crystal & symmetry & case & functional & electronic density of states near the Fermi level (within about 0.4 eV) [states/eV per atom] \\
\hline
WMo2CrC4 & Imm2 & Imm2 order with 44% unlike pairs & SCAN+rVV10 & 0.245 \\